GGA-PBEsol predicts that ordered Ca₄Sn₀.₅Ge₀.₅P [I4/mmm] has a lowest q = 0 optical phonon frequency ν_opt (minus sign if imaginary) of 76.64 cm-1.
GGA-PBEsol predicts that V5Pd [Cmmm] (-0.75% uniaxial strain along [001]) has a lowest q = 0 optical phonon frequency ν_opt (minus sign if imaginary) of 139.7 cm-1.
GGA-PBEsol gives Hf₄FeNi [P4/mmm] a lowest q = 0 optical phonon frequency ν_opt (minus sign if imaginary) of 45.94 cm-1.
r²SCAN predicts that ordered CuIn₀.₅Ga₀.₅Te₂ [I4̄] has a lowest q = 0 optical phonon frequency ν_opt (minus sign if imaginary) of 54.72 cm-1.
GGA-PBEsol gives ScCuS₂ [R3̄m] a lowest q = 0 optical phonon frequency ν_opt (minus sign if imaginary) of 71.25 cm-1.
r²SCAN gives Si₅CGe₄ [R3m] (-2% uniaxial strain parallel to [0001]) a lowest q = 0 optical phonon frequency ν_opt (minus sign if imaginary) of 64.89 cm-1.
GGA-PBEsol predicts that Ir₂PdGa₃ [P4/mmm] (+3% [100]/[001] shear strain) has a lowest q = 0 optical phonon frequency ν_opt (minus sign if imaginary) of 53.31 cm-1.
MACE-MPA-0 (machine-learned potential) predicts that Sr₂Li₂CoO₂S₂ [I4/mmm] (uniaxial ε_[001] = +1.5%, ε⊥ = 0) (remark: doubtful: it relaxed to a cell whose proportions differ from the given one's by over 8%) has a lowest q = 0 optical phonon frequency ν_opt (minus sign if imaginary) of 73.45 cm-1.
PET-OMAD-S (machine-learned potential) predicts that V4Mo [R-3m] (at 12 GPa) has a lowest q = 0 optical phonon frequency ν_opt (minus sign if imaginary) of 185.7 cm-1.
PET-MAD-S 1.6 (machine-learned potential) gives Mg5ZnTe6 [P-31m] (-1% uniaxial strain along [0001]) a lowest q = 0 optical phonon frequency ν_opt (minus sign if imaginary) of 52.80 cm-1.
r²SCAN predicts that Zr2Pt2GaSb [I-42d] (at 1 GPa) has a lowest q = 0 optical phonon frequency ν_opt (minus sign if imaginary) of 99.48 cm-1.
SG4 gives B2 CoGa [Pm-3m] (-1% uniaxial strain along [001]) a lowest q = 0 optical phonon frequency ν_opt (minus sign if imaginary) of 246.9 cm-1.
r²SCAN gives Fe₂CoPtNi₂ [P4mm] ((110) in-plane biaxial strain of -2.4%, no out-of-plane cell relaxation) a lowest q = 0 optical phonon frequency ν_opt (minus sign if imaginary) of -173.6 cm-1.
r²SCAN predicts that Zr4InGa [C2/m] has a lowest q = 0 optical phonon frequency ν_opt (minus sign if imaginary) of 63.30 cm-1.
MACE-MPA-0 (machine-learned potential) gives AlB2-type CrB₂ [P6/mmm] (+0.75% equibiaxial strain in (112̄0)) a lowest q = 0 optical phonon frequency ν_opt (minus sign if imaginary) of 358.3 cm-1.
GGA-PBEsol predicts that TiPtAl [P6₃/mmc] has a lowest q = 0 optical phonon frequency ν_opt (minus sign if imaginary) of 79.21 cm-1.
HSE06+D3 predicts that Sr2SeI2 [P-3m1] has a lowest q = 0 optical phonon frequency ν_opt (minus sign if imaginary) of 43.32 cm-1.
GGA-PBEsol gives Ag5In [P-6m2] a lowest q = 0 optical phonon frequency ν_opt (minus sign if imaginary) of 37.71 cm-1, a phonon-induced electrical resistivity parallel to the basal plane at 300 K of 4.359 uOhm cm, a phonon resistivity ρph parallel to c at T = 300 K of 4.575 uOhm cm, a total EPC strength λ of 0.221 and an electron mean free path λ (300 K) of 25.53 nm.
r²SCAN gives Ir₄Co [R3̄m] a lowest q = 0 optical phonon frequency ν_opt (minus sign if imaginary) of 69.70 cm-1.
GGA-PBEsol predicts that Rb₂AcBiS₄ [P2/m] (pressure: 4 GPa) has a lowest q = 0 optical phonon frequency ν_opt (minus sign if imaginary) of 47.17 cm-1, an ε∞ (isotropic average) of 6.029 and a n∞ (orientational average) of 2.455.
SevenNet-l3i5+D3(BJ) (machine-learned potential) predicts that dehydroxylated pyrophyllite (Al₂Si₄O₁₁) [P1̄] has a lowest q = 0 optical phonon frequency ν_opt (minus sign if imaginary) of 63.21 cm-1.
PET-OMAD-S (machine-learned potential) gives ScTaO₄ [I4₁md] a lowest q = 0 optical phonon frequency ν_opt (minus sign if imaginary) of 87.27 cm-1, an isotropic average of the lattice thermal conductivity tensor at 300 K of 8.623 W/(m·K), a phonon thermal conductivity perpendicular to the c-axis at 300 K of 7.243 W/(m·K), a κL along the c axis at 300 K of 11.38 W/(m·K) and a κl,avg (300 K, no isotope scattering) of 8.624 W/(m·K).
r²SCAN gives LiBSe₂ [I4̄2d] (pressure: 1.5 GPa) a lowest q = 0 optical phonon frequency ν_opt (minus sign if imaginary) of 95.17 cm-1, an ε∞ (isotropic average) of 5.818, a n∞ (orientational average) of 2.412 and an extraordinary minus ordinary refractive index of 0.013.
PET-OMAD-S (machine-learned potential) gives ordered Mg₀.₅Hg₀.₅GeAs₂ [I4̄] (-2.4% uniaxial strain parallel to [001]) a lowest q = 0 optical phonon frequency ν_opt (minus sign if imaginary) of 29.36 cm-1.
GGA-PBEsol gives BC8 Si (pressure: 6 GPa) a lowest q = 0 optical phonon frequency ν_opt (minus sign if imaginary) of 125.8 cm-1.
GGA-PBEsol gives LaCo₂Ga [R3̄m] a lowest q = 0 optical phonon frequency ν_opt (minus sign if imaginary) of 79.77 cm-1.
vdW-DF2 predicts that PtAg₃ [Pm3̄m] has a lowest q = 0 optical phonon frequency ν_opt (minus sign if imaginary) of 85.74 cm-1.
PET-OMat-S+D3(BJ) (machine-learned potential) gives ordered Rb₂Se₀.₅Te₀.₅ [R3̄m] a lowest q = 0 optical phonon frequency ν_opt (minus sign if imaginary) of 34.81 cm-1.
PET-MAD-S 1.6 (machine-learned potential) gives Cu₃TaS₃Te [R3m] (+1.12% [0001]/[11̄00] shear strain) a lowest q = 0 optical phonon frequency ν_opt (minus sign if imaginary) of 72.24 cm-1.
GGA-PBEsol gives Ru₃Ge₂ [P3̄m1] a lowest q = 0 optical phonon frequency ν_opt (minus sign if imaginary) of 86.13 cm-1, a phonon-induced electrical resistivity parallel to the basal plane at 300 K of 29.92 uOhm cm, a phonon resistivity ρph parallel to c at T = 300 K of 42.55 uOhm cm, a total EPC strength λ of 1.100 and an electron mean free path λ (300 K) of 1.907 nm.
SevenNet-0+D3(BJ) (machine-learned potential) predicts that SnO₂ [I4/m] has a lowest q = 0 optical phonon frequency ν_opt (minus sign if imaginary) of 73.36 cm-1.
EAM (force field) gives TiCuAl₆ [Fm3̄m] a lowest q = 0 optical phonon frequency ν_opt (minus sign if imaginary) of 87.36 cm-1.